DFT results

the gas-phase dissociative electron attachment e⁻ + ZrCl → Zr⁻ + Cl by ωB97M-V//ωB97X-D3(BJ) (remark: not checked against measurements; a ground state's spin is unsure; an atom's spin-orbit lowering may be too small) => 0 K thermochemical threshold energy 4.35 eV
gaseous CrS3, name: chromium trisulfide by B2GP-PLYP-D3(BJ)//ωB97X-D3(BJ) (remark: not checked against measurements; not a one-electron transition, so may not be a spectrum's first strong band) => vertical first electron affinity 3.32 eV, vertical photodetachment energy of the anion 3.54 eV
InGaZnO4 quenched into the amorphous state at 270 K ps⁻¹, O atom (bonded to 1 In, 1 Ga and 2 Zn; 3.10 Å from the defect) at interstitial H (charge -1; as H on metal; nearest metals Zn at 1.7 Å, In at 2.0 Å, Zn at 2.1 Å, Ga at 2.7 Å and Ga at 3.4 Å) by LAK on r²SCAN geometries (remark: such values missed their lab check; a learned potential made the glass; usually not the lowest form at this charge) => ¹⁷O quadrupolar coupling constant C_Q -2.15 MHz
Si(110) with a monolayer of H (one on each outermost Si atom), etch step (*Si)(*SiH)2SiH + H(g) → (*SiH)2SiH2 + *Si• (H• breaking the Si-Si back bond), periodic slab with a lateral area of 1.25 nm² by r²SCAN+rVV10 (remark: its k-points omit Γ, so the gap may be too wide) => E_HOMO (slab, before reaction, vs. vacuum) -5.31 eV, energy of the lowest unoccupied state of the initial slab, referenced to vacuum -3.23 eV
zeta-CoZn13 by RPBE//rev-vdW-DF2 (remark: not checked against measurements) => harmonic ΔG of formation at 200 °C -0.037 eV atom⁻¹, harmonic ΔG of formation at 300 °C -0.035 eV atom⁻¹, harmonic ΔG of formation at 400 °C -0.033 eV atom⁻¹
amorphous In-Zn oxide (In:Zn = 5:1), O atom (bonded to 3 In; 2.86 Å from the defect) at an O vacancy (charge 0; the missing O was bonded to 1 In and 2 Zn; nearest metals In at 1.7 Å, Zn at 1.7 Å, Zn at 2.6 Å, In at 3.5 Å and In at 3.6 Å) by LAK on r²SCAN geometries (remark: such values missed their lab check; a learned potential made the glass) => ¹⁷O quadrupolar coupling constant C_Q 4.69 MHz
wurtzite-type ZnO(10-10), clean surface, reaction Zn* + 2 HCl(g) + NMe3(g) → Zn vacancy holding 2 H + ZnCl2(NMe3)(g) at a top Zn atom (originally bonded to 3 O), lateral cell area of 1.34 nm² by RPBE//r²SCAN+rVV10 (remark: not checked against measurements) => overall reaction energy, normalised to the number of atoms removed -2.19 eV
Ti5Si3 (space group P63/mcm), Ag diffusing by the vacancy mechanism, at a Ti lattice site with a paired Ti vacancy, rich limits bounded by the pure elements or by spontaneously forming vacancies, no competing compounds included by optB86b-vdW on r²SCAN geometries (remark: the same calculation in r2SCAN missed its lab check; diffusion in real samples may be far faster) => E_a for diffusion, equilibrium c_v, Ti-rich 5.29 eV, E_a for diffusion, equilibrium c_v, Si-rich 4.05 eV
CHC adsorbed on CO-precovered Ru(0001) with 3.9 CO per nm², simulation cell of 1.02 nm² in the surface plane by rev-vdW-DF2 => total net Bader charge summed over the adsorbate atoms -0.73 e, ΔΦ (after minus before adsorption) -0.06 eV, highest-frequency harmonic mode of the adsorbate 3047 cm^-1
amorphous Al2O3 film surface with an areal OH density of 7.2/nm², reaction O-[C3H9Si]* + GaMe3 → O-GaMe2* + [C3H9Si]Me (GaMe3 = trimethylgallium) at a full inhibitor layer of (dimethylamino)trimethylsilane (bound by SiMe3(NMe2) + H* → SiC3H9* + C2H7N; 2.7 per nm²), less one molecule per cell,, 1.11 nm² surface unit cell, gas-phase pressure of 10 Pa by transition-state theory on r²SCAN+rVV10 (remark: not checked against measurements; an unconfirmed saddle; one patch of a glass that a learned potential made; the slab has a lower form; with estimated vibrations) => log10 of the prefactor of the reaction from the adsorbed state in s⁻¹ at 250 °C 13.1, log10[k(250 °C)/s⁻¹] for the adsorbed precursor state reacting -9.3
HfZrO4 (space group Pc), C on O's site, polar orthorhombic phase, Hf and Zr in alternate (001) planes, charge +3, spin 1/2, on the O site with 2 Hf and 2 Zr at a mean 2.19 Å, about C1 symmetry, nucleus: O with 2 Zr at 2.12 to 2.30 Å and 2 Hf at 2.12 to 2.33 Å, 2.76 Å from the atom with the most spin by r²SCAN on HSE06 geometries => integrated spin magnetization in the atom's Voronoi volume 0.033 electrons
hydroxylated monoclinic HfO2(-111), with 2.3 terminal OH and 2.3 bridging OH per nm², C atom (bonded to H and 2 C; one of 5 alike) of intact adsorbed aniline, coverage 0.76 per nm² by HSE06 ΔSCF on r²SCAN+rVV10 geometries (remark: its lab check passed, but had no case like this) => C 1s core-electron binding energy (CEBE) from the adsorbate-free substrate's vacuum level on a scale anchored to one measured line 289.94 eV
beta-Ga2O3 (space group C2/m), H_i-C_O pair, most stable geometry for each charge state by DFT-HSE06 (remark: not checked against measurements) => hydrostatic strain-induced shift in formation energy for charge state q = +1 at ΔV/V = -1.5%, with E_F at the valence band maximum 145 meV, hydrostatic strain-induced shift in formation energy for charge state q = +1 at ΔV/V = +1.5%, with E_F at the valence band maximum -146 meV, ΔE_form (+2% biaxial strain, (001) plane, q = +1, E_F at VBM) -476 meV, strain-induced shift in formation energy for charge state q = +1 with E_F at the valence band maximum, uniaxial stress along [100], ε = -1% 120 meV, strain-induced shift in formation energy for charge state q = +1 with E_F at the valence band maximum, uniaxial stress along [100], ε = +1% -115 meV
hydroxylated α-cristobalite SiO2(101) with 4.9 single silanols per nm², reaction O-H* + Mo(NtBu)2(NMe2)2 → O-Mo(NtBu)(NHtBu)(NMe2)2* (addition across a double bond), 1.63 nm² slab cell by transition-state theory on r²SCAN+rVV10 (remark: not checked against measurements) => log10 k (s⁻¹) for barrier crossing from the adsorbed state, 100 °C 9.0, log10 k (s⁻¹) for barrier crossing from the adsorbed state, 200 °C 9.8, log10 k (s⁻¹) for barrier crossing from the adsorbed state, 300 °C 10.3, log10 k (s⁻¹) for barrier crossing from the adsorbed state, 400 °C 10.6
initially bare TiN(100), after adsorbing 8.4 O per nm², removal of one surface atom as NO(g), 0.71 nm² cell by RPBE//r²SCAN+rVV10 (remark: not checked against measurements; a rebuilt layer, which a real surface needn't reach; an upper bound; the slab may be too thin) => removal energy of the most easily removed site found, with surface species providing any ligands 4.10 eV
NH3(ads) on Br-precovered Mo(110) with an Br areal density of 3.6 × 10^14 cm⁻², simulation cell of 1.12 nm² in the surface plane by rev-vdW-DF2 (remark: this method missed its lab check on clean surfaces) => ΔE_ads (negative for stable adsorption) -1.09 eV, coverage-induced change in adsorption energy from the clean surface (positive if weaker) 0.03 eV
gas-phase dissociative electron attachment e⁻ + CH2NHMe → NHMe + CH2⁻, parent molecule: methylaminomethyl radical by PBE0-D3(BJ)//ωB97X-D3(BJ) (remark: not checked against measurements) => 0 K thermochemical threshold energy 3.68 eV
COOH(ads) on Cl-precovered Rh(111) with an Cl areal density of 6.0 × 10^14 cm⁻², simulation cell of 1.01 nm² in the surface plane by rev-vdW-DF2 => shortest adsorbate-to-substrate O–Rh bond distance 2.09 Å, shortest adsorbate-to-substrate C–Rh bond distance 2.00 Å, longest O–C bond in the adsorbed species 1.31 Å, intramolecular O–H bond length of the adsorbed species 1.01 Å
amorphous Ga-Zn-O with Ga:Zn = 5:1, O atom (bonded to 3 Ga; 3.75 Å from the defect) at interstitial H (charge +1; as a hydroxyl; nearest metals Ga at 2.5 Å, Zn at 2.6 Å, Ga at 2.8 Å, Ga at 3.4 Å and Zn at 3.5 Å) by HSE06 on r²SCAN geometries (remark: such values missed their lab check; a learned potential made the glass; includes a lasting rearrangement of the glass) => ¹⁷O quadrupolar coupling constant C_Q 5.45 MHz
Br-substituted 2H-MoSe2 (P63/mmc, 6.25% of the Se sublattice, 2.0×10²¹ dopants/cm³), bulk layered material, ordered neutral dopants, lattice constants fixed at pristine r2SCAN+rVV10 values, SOC neglected by TASK on r²SCAN+rVV10 geometries (remark: not checked against measurements; its carriers are neither clearly free nor bound; the conduction band edge is ill-defined) => shift on doping of the fourth-lowest level into which the conduction band edge splits (majority spin) 0.072 eV, spectral weight of the fourth-lowest level into which the conduction band edge splits (majority spin) 12 %
anatase TiO2 with 3 Ti replaced by Ce in a supercell of 8 formula units, single quasirandom supercell with P1 symmetry at zero stress by r²SCAN+rVV10 (remark: not checked against measurements; the anatase cell is probably only metastable; the anatase cell is partly reconstructed; functionals give different forms of the anatase cell; the relaxation didn't fully converge) => fractional contribution of oxygen to the valence band edge 0.91, fractional contribution of titanium to the valence band edge 0.07, fractional contribution of cerium to the conduction band edge 0.98
gaseous AlH3, 10 Pa in 100 Pa of N2 by unimolecular rate theory on ωB97M-V//PBE0-D3(BJ) (remark: this method missed its lab check on main-group rates) => log10 of the total rate of unimolecular breakdown in one step, in s⁻¹, at 100 °C -26.8, log10 of the total rate of unimolecular breakdown in one step, in s⁻¹, at 200 °C -18.8, log10 of the total rate of unimolecular breakdown in one step, in s⁻¹, at 300 °C -13.6, log10 of the total rate of unimolecular breakdown in one step, in s⁻¹, at 400 °C -10.0
4H-SiC (space group P63mc), K_C center, substitutional site 2b, coordination number 4 with Si ligands, mean bond length at the site 1.88 Å by DD-RSH-CAM (remark: a lower state may be missing) => highest stable defect charge state 5 e
isolated neutral Mo–Ru diatomic system, unrestricted formalism, lowest electronic state obtained by scalar-relativistic r²SCAN (remark: spin-contaminated, so the true ground state's may differ) => number of spin-up minus spin-down electrons with the atoms 2 Å apart 2
zinc-blende SiGe (space group F-43m), Hg_Si center, atomically ordered alloy, net magnetization 3 μB/cell (q = +1), 2 μB/cell (q = 0) by HISS (remark: the spin is unsure; this method missed its lab check) => E(0/+) - E_VBM 0.16 eV, E_CBM - E(0/+) 1.19 eV
KNbO3 perovskite, R3m phase, (001) film, biaxial strain of 0% by HSE06 on r²SCAN+rVV10 geometries (remark: not checked against measurements) => theoretical E_gap 3.57 eV
Cl on O's site in amorphous In-Ga-Zn oxide (In:Ga:Zn = 2:3:1), at an O site originally bonded to Ga at 1.88 Å, Ga at 2.02 Å, Zn at 2.12 Å, In at 2.22 Å, Fermi level at the conduction band minimum, against ½Cl2 and ½O2 by DFT-r2SCAN (remark: a learned potential made the glass; not checked against measurements; one site in one model; in a larger cell the conduction band may take its electrons) => energy required to form the defect in charge state -1 3.84 eV
RuSi (space group Pm-3m), free-standing 1.77 nm thick (111) film, 21 atomic layers, both faces Si-terminated by PBEsol on rescaled r²SCAN geometries => density of states at the Fermi level 0.173 states/(eV atom)
hexagonal GaN, N_Ga center, -1 charge state, S = 1/2, symmetry close to Cs by PBEsol on HSE06 geometries => combined contribution of all gallium atoms to the net spin magnetisation 0.10 electrons, combined contribution of all nitrogen atoms to the net spin magnetisation 0.90 electrons
diamond (C), Cl_C center, charge state -1, 2 unpaired electrons, free-carrier scattering neglected, defect concentration 1 × 10²⁰ cm⁻³ by HSE06 (partly with r²SCAN force constants) + T-matrix and Boltzmann transport (remark: the same calculation in r2SCAN missed its lab check on dopants that give free carriers; leaves out scattering by the defect's spin or reorientation; from a small supercell, whose images affect the defect strongly) => lattice thermal conductivity at 300 K with defect scattering from the mass difference only 991 W m⁻¹ K⁻¹, lattice thermal conductivity κ_L at 300 K including only the force-constant perturbation of the defect 791 W m⁻¹ K⁻¹
amorphous In-Ga oxide (In:Ga = 2:1), Ga atom (neighbours O at 1.83, 1.83, 1.85 and 1.89 Å; nearest metal Ga at 3.06 Å; 2.13 Å from the defect) at an O vacancy (charge +2; the missing O was bonded to 3 In and 1 Ga; nearest metals In at 2.1 Å, Ga at 2.1 Å, In at 2.4 Å, In at 2.7 Å and Ga at 3.1 Å) by r²SCAN ΔSCF (remark: not checked against measurements; a learned potential made the glass; without the cell's charged background, about 0.2 eV higher per unit of positive charge) => XPS chemical shift ΔE_b of the Ga 2p level relative to its mean in the defect-free film 0.52 eV
bare Cu(111), tricarbonyl(trimethylenemethane)ruthenium adsorbed on a full inhibitor layer of butanethiol (bound by BuSH → C4H9S* + ½ H2; 6.1 per nm²), less one molecule per cell,, 1.48 nm² cell by rev-vdW-DF2//r²SCAN+rVV10 (remark: not checked against measurements) => molecular ΔE_ads (negative for binding) -0.48 eV